First-principles data

HSEsol+SOC gives the (010) surface plane of LiLa2SbO6 (P21/c) (film thickness 8.6 Å) a conduction band minimum below the vacuum level of 2.58 eV.
r2SCAN+rVV10 predicts that a sheet of Hf2PtS3Se3 (Cm) (thickness 1 layer) has a conduction band minimum below the vacuum level of 4.78 eV.
r2SCAN+rVV10 predicts that the (100) surface plane of double perovskite Sr2CoOsO6 (I4/m) (film thickness 5.5 Å) has a conduction band minimum below the vacuum level of 3.84 eV.
r2SCAN meta-GGA gives the (010) surface plane of Cd3Zn2S3Te2 (Cm) (film thickness 6.3 Å) a conduction band minimum below the vacuum level of 3.64 eV.
r2SCAN meta-GGA predicts that the (10-10) surface plane of BaZrNb2O8 (P-3m1) (film thickness 5.1 Å) has a conduction band minimum below the vacuum level of 4.84 eV.
WC predicts that the (11-20) surface plane of BeCdZnTe3 (P3m1) (film thickness 8.5 Å) has a conduction band minimum below the vacuum level of 3.50 eV.
optB88-vdW gives a sheet of HgGaTeI (P3m1) (2 layers) (remark: doubtful) a conduction band minimum below the vacuum level of 3.96 eV.
r2SCAN meta-GGA gives the (010) surface plane of Cs2AgNbS4 (Fddd) (film thickness 7.0 Å) a conduction band minimum below the vacuum level of 2.32 eV.